Simulation summary

r²SCAN gives Ru2MgY2 [C2/c, No. 15] a V/N of 21.3 Å^3/atom.